Calculated properties

| crystal | space group | system | theory | remark | result |
|---|---|---|---|---|---|
| an extra Cl atom in amorphous WN | - | in one cell, at the highest saddle of the easiest endless path, with nearby atoms W 2.18, N 2.28, W 2.41, W 2.68 Å away, without zero-point energy | r²SCAN | not checked against measurements; a most stable site has a host atom moved to another place, and a lower one may have been missed; for H in metallic glasses such barriers are mostly above the measured ones; a learned potential made the glass | energy barrier to diffusion E_diff 4.73 eV |
| O-covered Mo(110) (0.50 ML, threefold sites, 2×1) | - | N atom (in C2H6N; bonded to 2 C, and to 2 Mo of the surface) of reacted Ta(NMe2)5 (split into C8H24N4Ta (on Mo and O) and C2H6N (on Mo)), surface coverage 0.89 nm⁻² | RPBE ΔSCF on r2SCAN+rVV10 geometries | not checked against measurements; other products may be lower | N 1s binding energy plus the adsorbate-free surface's work function, minus the mean 1s binding energy of the inequivalent N atoms bonded to 2 C and Ta in gas-phase Ta(NMe2)5 0.50 eV |
| Ag substituting for Ni at the Σ5 (310)[001] symmetric tilt grain boundary in CsCl-type NiAl | - | substituting for Ni 1.2 Å from the boundary plane, one solute atom per 0.78 nm² | r²SCAN | not checked against measurements | bulk-to-segregation-site energy difference for the solute, substitutional in bulk NiAl as reference (negative = exothermic segregation) -0.76 eV |
| adsorbate-free Ru(0001) | - | C atom (in C8H10ORu; bonded to 2 H, C and Ru) of reacted RuCpEt(CO)2 (split into C8H10ORu (on Ru) and CO (on Ru)), surface coverage 0.99 nm⁻² | PBEsol ΔSCF on r2SCAN+rVV10 geometries | not checked against measurements; other products may be lower | core-level C 1s binding-energy shift (relative to C bonded to 2 H, C and Ru in gaseous RuCpEt(CO)2, after adding the adsorbate-free surface's work function) -0.96 eV |
| gaseous BN | - | name: boron mononitride | B2GP-PLYP-D3(BJ)//ωB97X-D3(BJ) | the singlet is spin-contaminated, so the true gap is probably about twice this | ΔE_elec(singlet − triplet) 0.20 eV |
| InGaZnO4 with an amorphous structure | - | Ga atom (bonded to 5 O at 1.90 to 2.01 Å), pristine, quenched model 4 | LAK on r2SCAN geometries | such values missed their lab check; a learned potential made the glass; the sign means little, as η is near 1 | ⁷¹Ga C_Q 9.1 MHz |
| (101) facet of SiO2 (α-cristobalite) terminated by NH2 at an areal density of 4.9 nm⁻² | - | band of the antisymmetric N-H stretch of hydrogen-bonded NH2 bonded to Si (one mode per cell) at the reacting site after the step N-H* + Hf(NEtMe)4 → N-Hf(NEtMe)3* + HNEtMe, 1.6 nm² per periodic cell | PBEsol | such values missed their lab check in r2SCAN+rVV10; one of several forms of this termination; the product may have lower forms | wave number (harmonic) 3368 cm⁻¹ |
| 4H-SiC | P63mc | Mn on Si's site, on the hexagonal site of Si, net spin 2 μB at charge +1 and 3 μB at charge 0 | r²SCAN | such values missed their lab check | 0 K emission peak width (FWHM) for capture of a CBM electron by the +1 charge state 0.40 eV; emission linewidth at 0 K for hole capture by the 0 charge state 0.38 eV |